DFT results

With WC, we obtain for a (10-10)-oriented surface of NiAs-type SnCu (slab thickness = 10.6 Å) a near-Fermi-level density of states (DOS, window half-width ≈ 0.2 eV) of 0.458 states/eV per atom.
Calculations on a (11-20)-oriented surface of C2 Si1 Ta1 (space group R3m, no. 160) (slab thickness = 4.8 Å) with rev-vdW-DF2 yield a near-Fermi-level density of states (DOS, window half-width ≈ 0.2 eV) of 0.286 states/eV per atom.
With DFT-PBEsol, we obtain for a (010)-oriented surface of Mo2 Nb1 W2 (space group Fmm2, no. 42) (slab thickness = 9.0 Å) a near-Fermi-level density of states (DOS, window half-width ≈ 0.2 eV) of 0.830 states/eV per atom.
With PBE+D3(BJ), we obtain for an atomically thin sheet of Fe1 S1 (space group P4/nmm, no. 129) (1-layer) a near-Fermi-level density of states (DOS, window half-width ≈ 0.2 eV) of 0.514 states/eV per atom.
Calculations on a thin (11-20)-oriented layer of N1 Ta1 (≈7 Å thick, Ta → Nb substitution at the outermost Ta sites) with DFT (LDA) yield a near-Fermi-level density of states (DOS, window half-width ≈ 0.2 eV) of 0.541 states/eV per atom.
With DFT-PBEsol, we obtain for a (001)-oriented surface of Cu2 Rh1 (space group I4/mmm, no. 139) (slab thickness = 5.5 Å) a near-Fermi-level density of states (DOS, window half-width ≈ 0.2 eV) of 1.120 states/eV per atom.
With DFT-PBEsol, we obtain for NbPS (space group Immm) a near-Fermi-level density of states (DOS, window half-width ≈ 0.2 eV) of 0.598 states/eV per atom.
With DFT (LDA), we obtain for trigonal BaSi2 a near-Fermi-level density of states (DOS, window half-width ≈ 0.2 eV) of 0.350 states/eV per atom and an average Fermi velocity of 5.637 10⁵ m/s.
Calculations on Ag2 In5 (space group C2/m, no. 12) with DFT (LDA) yield a near-Fermi-level density of states (DOS, window half-width ≈ 0.2 eV) of 0.392 states/eV per atom.
With optB88-vdW, we obtain for a (010)-oriented surface of O4 Ti1 W1 (space group Cmmm, no. 65) (slab thickness = 6.9 Å) a near-Fermi-level density of states (DOS, window half-width ≈ 0.2 eV) of 0.840 states/eV per atom.
With DFT-PBE, we obtain for the (110) surface of VRuSi (space group F-43m) (4.0 Å film) a near-Fermi-level density of states (DOS, window half-width ≈ 0.2 eV) of 1.417 states/eV per atom.
With DFT-PBE, we obtain for a (10-10)-oriented surface of Ag1 Li6 Zn1 (space group R-3m, no. 166) (slab thickness = 6.5 Å) a near-Fermi-level density of states (DOS, window half-width ≈ 0.2 eV) of 0.386 states/eV per atom.